{"compound": "PdPt₅P", "space_group": "P4/mmm, no. 123", "method": "r2SCAN", "CIELAB lightness L*": 81, "CIE 1976 a* coordinate": -1, "CIELAB b* (+ yellow, − blue)": 5, "C*": 5}
{"compound": "Ti₂PS₂", "space_group": "R3̄m, no. 166", "method": "r2SCAN+rVV10", "CIELAB lightness L*": 67, "CIE 1976 a* coordinate": 3, "CIELAB b* (+ yellow, − blue)": -1, "C*": 3}
{"compound": "La6PdAu", "space_group": "I4/mmm", "method": "r2SCAN", "CIELAB lightness L*": 87, "CIE 1976 a* coordinate": 1, "CIELAB b* (+ yellow, − blue)": 4, "C*": 4}
{"compound": "ordered Hf₀.₅Ti₀.₅Zn₂", "space_group": "F4̄3m, no. 216", "method": "r2SCAN", "CIELAB lightness L*": 78, "CIE 1976 a* coordinate": 3, "CIELAB b* (+ yellow, − blue)": 5, "C*": 6}
{"compound": "Ba₂NiPtN", "space_group": "P4/mmm, no. 123", "method": "r2SCAN", "CIELAB lightness L*": 71, "CIE 1976 a* coordinate": 0.00, "CIELAB b* (+ yellow, − blue)": 1, "C*": 1}
{"compound": "Ni₂RuPt", "space_group": "P4/mmm, no. 123", "method": "r2SCAN", "CIELAB lightness L*": 90, "CIE 1976 a* coordinate": 2, "CIELAB b* (+ yellow, − blue)": 2, "C*": 2}
{"compound": "Mg₃Cu₇Si₄", "space_group": "C2/m, no. 12", "method": "r2SCAN", "CIELAB lightness L*": 81, "CIE 1976 a* coordinate": 1, "CIELAB b* (+ yellow, − blue)": 6, "C*": 6}
{"compound": "NdIrIn₂", "space_group": "Cmcm, no. 63", "method": "r2SCAN", "CIELAB lightness L*": 77, "CIE 1976 a* coordinate": 3, "CIELAB b* (+ yellow, − blue)": -1, "C*": 3}
{"compound": "MgRu₂P₂", "space_group": "I4/mmm, no. 139", "method": "r2SCAN", "CIELAB lightness L*": 70, "CIE 1976 a* coordinate": -1, "CIELAB b* (+ yellow, − blue)": -3, "C*": 3}
{"compound": "Ni4AlAs3", "space_group": "P-6m2", "method": "r2SCAN", "CIELAB lightness L*": 81, "CIE 1976 a* coordinate": -4, "CIELAB b* (+ yellow, − blue)": 11, "C*": 11}
{"compound": "Ti₄Ni₃Rh", "space_group": "R3̄m, no. 166", "method": "r2SCAN", "CIELAB lightness L*": 70, "CIE 1976 a* coordinate": 0.00, "CIELAB b* (+ yellow, − blue)": -11, "C*": 11}
{"compound": "TiAsTe4", "space_group": "C2/m", "method": "r2SCAN+rVV10", "CIELAB lightness L*": 74, "CIE 1976 a* coordinate": 2, "CIELAB b* (+ yellow, − blue)": -7, "C*": 7}